First-principles data

Calculations on Zn3S2Te [I-4m2, #119] (+1.2% equibiaxial strain in (001)) with r2SCANh yield a theoretical smallest direct gap of 2.225 eV.
Calculations on Sr2Bi2O7 [Imma] (+1% biaxial strain in the (010) plane) with MACE-MPA-0 (machine-learned potential) (remark: without LO-TO splitting) yield a highest zone-center phonon of 627 cm⁻¹.
With MACE-MPA-0 (machine-learned potential), we obtain for Ca2ScN3 [Immm] (remark: without LO-TO splitting) a highest zone-center phonon of 375 cm⁻¹.
With r2SCAN, we obtain for Ba3P2O2Se6 [P-3m1] (+1.5% biaxial strain in the (0001) plane, other dimensions held) a mean distance to the nearest neighbour of 2.141 Å, a shortest distance from O to its first shell of neighbours of 1.514 Å and a longest distance from O to its first shell of neighbours of 1.514 Å.
With HSE06, we obtain for RbCuSe [P-6m2, #187] (at the lattice parameters of KCuSe) a mean distance to the nearest neighbour of 2.757 Å and a mean distance from the Rb site to its 12 nearest neighbours of 3.436 Å.
With PBEsol, we obtain for Sr2GaO4 [I4/mmm, #139] (at the lattice parameters of Sr2AlO4) (remark: without LO-TO splitting) a highest zone-center phonon of 720 cm⁻¹.
With HISS, we obtain for Ca2AuZn2 [Immm, #71] a volume of 23.3 Å³ per atom.
Calculations on Ta2Nb2Fe [I4/mmm, #139] with r2SCAN yield a magnetic moment of 0.14 μB per atom.
With CHGNet 0.3.0 (machine-learned potential), we obtain for Ga4BAs5 [I-4m2, #119] (+2% strain applied along the [100] axis) an energy relative to the unstrained cell of 0.722 meV/atom and a uniaxial stress, positive in tension of 0.487 GPa.
Calculations on Rh10ZnCd [I4/mmm] with HSE06 yield a volume of 14.0 Å³ per atom.
With PBE0+SOC, we obtain for InGa4Al2As7 [R3m] (on the lattice of InGa4Al2P7) a theoretical smallest direct gap of 2.303 eV.
With GW (G0W0 from HSE06), we obtain for Mg3In2O6 [R3m, #160] a theoretical band gap of 3.45 eV.